{"compound": "α-cristobalite SiO2(101) with 4.9 single silanols per nm²", "system": "C atom (in C4H13N2OZr; bonded to 3 H and N; C-N 1.47 Å; one of 3 alike) of the adsorbed product of the step O-Zr(NMe2)3* + H2O → O-Zr(NMe2)2(OH)* + HNMe2 (earlier: Zr(NMe2)4 binds at O-H and loses NMe2 as HNMe2), coverage 0.61 per nm²", "method": "PBEsol ΔSCF on r2SCAN+rVV10 geometries", "remark": "not checked against measurements; the product may have lower forms", "ΔBE(C 1s) relative to C bound to 3 H and N in Zr(NMe2)4(g) [eV]": 0.05}
{"compound": "gas-phase reaction BiCl2(OEt) → BiCl2 + OEt", "method": "a collision-limit estimate on ωB97M-V//PBE0-D3(BJ)", "remark": "not checked against measurements", "log10 of the upper limit to the high-pressure-limit rate constant (s⁻¹) at 200 °C": -7.5, "log10 of the upper limit to the high-pressure-limit rate constant (s⁻¹) at 300 °C": -2.8, "log10 of the upper limit to the high-pressure-limit rate constant (s⁻¹) at 400 °C": 0.6}